Simulation summary

HSE06 gives rhombohedral CsNi2SiO3(AsO4) (R-3, #148) a heat of formation of -1.8 eV per atom.
r²SCAN predicts that t-triiron boride (I-4, #82) has a heat of formation of -0.1 eV per atom.
r²SCAN gives monoclinic LiP3H2 (P2_1/c, #14) a heat of formation of -0.2 eV per atom.
r²SCAN gives rhombohedral ScTiN2 (R-3m, #166) a heat of formation of -2.1 eV per atom.
r²SCAN gives tetragonal Ba3VO5 (P4/ncc, #130) a heat of formation of -2.9 eV per atom.
r²SCAN gives Nb11WB12 (Pm) a heat of formation of -0.8 eV per atom.
OFR2 predicts that RhPtSb2 (Pmma) has a heat of formation of -0.4 eV per atom.
r²SCAN gives monoclinic Hf2InB3 (C2/m, #12) (without spin polarization) a heat of formation of -0.8 eV per atom.
r²SCAN+U gives CuMg6Ni11O18 (P1) a heat of formation of -1.8 eV per atom.
r²SCAN+rVV10 gives orthorhombic Ba2MgO3 (Immm, #71) a heat of formation of -2.7 eV per atom.
r²SCAN+rVV10 predicts that tetragonal TaSiAs (P4/nmm, #129) has a heat of formation of -0.6 eV per atom.
r²SCAN predicts that cubic NbCu3Po4 (P-43m, #215) has a heat of formation of -0.1 eV per atom.
r²SCAN gives trigonal Sn5As6 (P-3m1, #164) a heat of formation of 0.0 eV per atom.
HSE06+D3 predicts that trigonal cadmium hydroxide chloride (P-3m1, #164) has a heat of formation of -1.1 eV per atom. In experiments on Cd(OH)Cl (P63mc), the formation enthalpy is -119 kcal/mol (298 K).
r²SCAN predicts that rhombohedral LuHfN2 (R-3m, #166) has a heat of formation of -2.0 eV per atom.
r²SCAN predicts that orthorhombic YbNiSn (Pnma, #62) has a heat of formation of -0.6 eV per atom.